Calculated properties

formula; symmetry; system; theory; remark; surface energy [J/m²]
MgBePtO4; Pnma; (201) surface; r²SCAN; may be polar; 1.8